Simulation summary

NbNi5Pt6 [Cmmm] was studied in DFT-r2SCAN, where its on-site magnetic moment m_Nb equals -0.13 Bohr magnetons.
Within r²SCAN+U, trigonal CaMnTeO6 [P312, No. 149] is found to have a pressure coefficient of the band gap dE_g/dP of 22.7 meV/GPa, a calculated volume deformation potential of the band gap a_V of -2.41 eV, a calculated direct band gap deformation potential ∂E_g,dir/∂ln V of -2.42 eV, a fractional change in magnetic moment per fractional change in volume of 0.25 and a B of 106 GPa.
Within r²SCAN+U, Sr3GdCoO6 [R-3c] is found to have an on-site magnetic moment m_Gd of 6.84 Bohr magnetons.
Within r²SCAN+U, Ca2FePtO6 [C2/m] is found to have an abs(m_spin) on Fe (SOC) of 3.90 Bohr magnetons and an abs(m_spin) on Pt (SOC) of 0.03 Bohr magnetons.
Within DFT-r2SCAN, monoclinic Rb2TbGaSi4O12 [C2/c, No. 15] is found to have a Ga-site V_zz of 2.94 ×10²¹ V/m², an EFG asymmetry parameter η at the Ga site of 0.38, an absolute value of the nuclear quadrupole coupling constant of gallium of 12.2 MHz and a Ga NQR frequency ν_NQR (highest line) of 6.23 MHz.
hexagonal Ti4GaC2Se [P-6m2, No. 187] was studied in DFT-r2SCAN, where its unscreened Drude plasma energy equals 3.07 eV, its lowest of the three principal unscreened plasma energies equals 2.30 eV, its ħω of the lowest plasmon equals 20.19 eV, its solar absorptance α_s (opaque) equals 47 %, its visible light transmittance of a 10 nm film equals 28 % and its spectral extent of optical hyperbolicity equals 0.00 eV.
Within r²SCAN+rVV10, orthorhombic C8H16CuN2O5 [Pmmn, No. 59] is found to have an absolute value of the nuclear quadrupole coupling constant of copper of 66.6 MHz and a Cu NQR frequency ν_NQR (highest line) of 37.9 MHz.
Within r²SCAN+rVV10, triclinic C24H38N8O8 [P-1, No. 2] is found to have an energy above the hull (EAH) of 127 meV/atom, an E_coh of 4.64 eV per atom and a calculated density of 1.38 g cm⁻³.
tetragonal ordered Ni3Sn0.75Ge0.25 [P4/mmm, No. 123] was studied in DFT-r2SCAN, where its total magnetic moment per atom equals 0.03 Bohr magnetons per atom.
Within DFT-r2SCAN, rhombohedral Zr2Co3Zn [R-3m, No. 166] is found to have an ε_1 at 633 nm of -2.4 and an absorptive part ε_2 of the complex permittivity for 633 nm light of 24.
Within DFT-r2SCAN, trigonal Y2Au6In [P-3m1, No. 164] is found to have a spectral extent of optical hyperbolicity of 0.00 eV and an average interband contribution to Im(ε) in the 800–2500 nm range of 53.
monoclinic Ac2ZnFeO6 [C2/m, No. 12] was studied in r²SCAN+U, where its net magnetization equals 0.37 T and its spin polarisation P(E_F) equals 100 %.